Calculated properties

When a neutral N vacancy defect (next to 1 Al and 3 Ga) in GaAlN2 (P3m1) (calculated in a cell of 36 atoms) is calculated with AM05 (remark: doubtful: the moment doesn't fit the electron count, so bands are partly filled on this k-mesh), the net spin moment of the cell is 0.526 μB and the largest spin moment on one atom is 0.080 μB.
We ran PBE on a neutral N vacancy defect (site 2 of 8) in SnGe3Si2N8 (Pm) (calculated in a cell of 28 atoms) (remark: doubtful) and found that its net spin moment of the cell is 0.110 μB and its largest spin moment on one atom is 0.026 μB.
When Fe substituting for Zn (site 2 of 3) in CdZnO2 (P3m1) (on 1 of 9 sublattice sites) is calculated with PW91 (remark: doubtful: the moment doesn't fit the electron count, so bands are partly filled on this k-mesh), the net spin moment of the cell is 4.874 μB and the largest spin moment on one atom is 3.884 μB.
When Ag substituting for Zn (site 5 of 5) in Mg2Zn5O7 (R3m) (on 1 of 15 sublattice sites) is calculated with PBE (remark: doubtful: the moment doesn't fit the electron count, so bands are partly filled on this k-mesh), the net spin moment of the cell is 0.748 μB and the largest spin moment on one atom is 0.191 μB.
We ran PBEsol on C substituting for N (site 3 of 4) in InGa3N4 (P3m1) (25% C doping) (remark: doubtful) and found that its net spin moment of the cell is 0.190 μB and its largest spin moment on one atom is 0.075 μB.
When Sb substituting for Pb in tetragonal PbTiO3 (25% Sb doping) is calculated with mBJ, the net spin moment of the cell is 1 μB and the largest spin moment on one atom is 0.257 μB.
We ran PBEsol+D3 on a neutral Sb self-interstitial in PbSb2O6-type SrSb2O6 (calculated in a cell of 27 atoms) (remark: doubtful) and found that its net spin moment of the cell is 0.122 μB and its largest spin moment on one atom is 0.011 μB.
When Fe substituting for Zn in Zn4SeS3 (P-43m) (on 1 of 16 sublattice sites) is calculated with PBEsol (remark: doubtful), the net spin moment of the cell is 4.001 μB.
When a neutral Li self-interstitial in LiSnCl3 (R3c) (calculated in a cell of 30 atoms) is calculated with mBJ (remark: doubtful), the net spin moment of the cell is 1 μB and the largest spin moment on one atom is 0.419 μB.
When Bi substituting for Sn in SnMoS4 (P-6m2) (under -2% of biaxial strain in the (0001) plane, 1 in 4) is calculated with vdW-DF-cx (remark: doubtful), the net spin moment of the cell is 0.392 μB and the largest spin moment on one atom is 0.054 μB.
When a neutral In vacancy defect in CdInGaO4 (Imma) (calculated in a cell of 28 atoms) is calculated with PBE+D3(BJ), the net spin moment of the cell is 3 μB and the largest spin moment on one atom is 0.451 μB.
When Nb substituting for Hf in o-HfO2 (Pca21) (25% Nb doping) is calculated with BLYP, the net spin moment of the cell is 1 μB and the largest spin moment on one atom is 0.441 μB.
We ran PBEsol on a neutral F vacancy defect in Pb2F2ClBr (P4mm) (calculated in a cell of 24 atoms) and found that its net spin moment of the cell is 1 μB and its largest spin moment on one atom is 0.036 μB.
We ran PBEsol on Se substituting for Cl in B2 CsCl (on 1 of 16 sublattice sites) and found that its net spin moment of the cell is 1 μB and its largest spin moment on one atom is 0.343 μB.
We ran PBEsol on N substituting for O (site 2 of 5) in La5YO9 (R3) (on 1 of 18 sublattice sites) and found that its net spin moment of the cell is 1 μB and its largest spin moment on one atom is 0.552 μB.
When Zn substituting for Bi in NaBiF4 (R-3m) (on 1 of 4 sublattice sites) is calculated with BLYP, the net spin moment of the cell is 1 μB and the largest spin moment on one atom is 0.073 μB.